Calculated properties

Q: What does rev-vdW-DF2 give for BaPdGa (space group P21/c) (on the lattice of CaPdGa)?
A: The D(E) averaged from about 0.4 eV below to about 0.4 eV above EF is 0.528 states/eV per atom.

Task: estimate the optB86b-vdW result for TaIrCu4 (space group F-43m).
Answer: atomic volume 13 Å3/atom

Task: estimate the WC result for CuZr6P2 (space group No. 189).
Answer: theoretical band gap 0.0 eV

Q: What does r2SCANh give for NaLi2LuP2 (space group P-3m1)?
A: The theoretical band gap is 1.2 eV.